formula & symmetry & system & method & Bader charge of the Te atom (defect charge 0) [e] & Bader charge of the Te atom (defect charge -2) [e] \\
\hline
cristobalite-like GeSe2 & I-42d & Te on Se's site & r2SCAN+rVV10 & -0.14 & -0.09 \\